Simulation summary

According to r2SCAN+rVV10, C2N2S3Zr (C2/m, monoclinic) has a volume of 22.3 Å³/atom.
At the r2SCAN level, the rubidium scandium indium oxide Rb2ScInO4 (P2/m, monoclinic) (temperature: 300, carriers: electrons, doping: 19) shows a polar phonon effective energy ħω_eff of 58 meV and an AMSET input longitudinal modulus of 176 GPa.